Calculated properties

## cubic Al (space group Fm$\bar{3}$m), Ru_Al-N_i pair, 108-atom host supercell, defects separated by 2.13 Å, no host atom adjacent to both, 3 aluminum atoms next to the nitrogen
PBEsol on rescaled r2SCAN geometries results
remark: not checked against measurements; takes r2SCAN's k-mesh correction, which is too large for this functional
binding energy (positive for attraction): -0.737 eV

## isolated neutral Mo–Lu diatomic system, pair energy minus the sum of the isolated-atom energies, lowest state found
scalar-relativistic CCSD(T) results
remark: not checked against measurements; less sure, as one determinant describes the pair poorly
interaction energy at a separation of 1.8 Å: 2.446 eV
interaction energy at a separation of 2 Å: -0.291 eV